DFT results

InGa5As6 (P3m1), -1% uniaxial strain parallel to [0001]; PBE+D3(BJ); volume 24 Å³ per atom